Within r2SCAN, substitutional silicon in W (No. 223) (most favorable crystallographically distinct site) is found to have a Bader charge on Si of -0.62 e, an atomic magnetic moment of silicon of 0 Bohr magnetons, a defect relaxation volume of -4.6 Å³ and a minimum Si-W distance of 2.79 Å. A bismuth-for-silicon substitution in alpha-quartz SiO₂ (charge 0, spin 1/2, about C1 symmetry, nucleus: O with 2 Si at 1.59 to 1.60 Å, 2.54 Å from the atom with the most spin) was studied in r2SCAN on HSE06 geometries (remark: in a test radical the isotropic part was over 25% off the all-electron value), where its isotropic ¹⁷O HFCC equals -10.2 MHz and its A_dip(¹⁷O) (A∥ = A_iso + 2A_dip) equals -2.78 MHz.